DFT results

PBEsol run on Ga3Al2AsN2P2 in Cm finished: density = 4.347 g/cm³, mean distance to the nearest neighbour = 2.082 Å, lattice constant a = 18.77 Å, lattice constant b = 3.586 Å, lattice constant c = 5.038 Å, β of the conventional cell = 105.4 °
EAM (force field) run on CoPt7 in Fm-3m (remark: without LO-TO splitting) finished: highest zone-center phonon = 197 cm-1